Simulation summary

According to RPBE//rev-vdW-DF2, dissociation of cyclo[CH(SiI)CHCHCHCH]* into cyclo[CH(Si)CHCHCHCH]* and I* on the Ni-terminated (100) slab of δ-Ni2Si (b < a < c) has an ETS − EIS, with the adsorbed reactant as initial state of 0.13 eV.